{"compound": "bare α-Al2O3(0001)", "system": "Si atom (in C4H12NSi; bonded to 2 C and N, and to O of the surface) of the adsorbed product of the step SiMe2(NMe2)2 → SiMe2(NMe2)* + NMe2*, coverage 0.73 per nm²", "method": "r²SCAN ΔSCF on r²SCAN+rVV10 geometries", "remark": "not checked against measurements; the product may have lower forms", "Si 2p3/2 XPS peak shift in binding energy, referenced to the Si site bonded to 2 N and 2 C in SiMe2(NMe2)2 gas [eV]": 0.70, "initial-state part of the Si 2p3/2 shift (relative to Si bonded to 2 N and 2 C in gaseous SiMe2(NMe2)2) [eV]": 1.54, "final-state (screening) part of the Si 2p3/2 shift (relative to Si bonded to 2 N and 2 C in gaseous SiMe2(NMe2)2) [eV]": -0.84}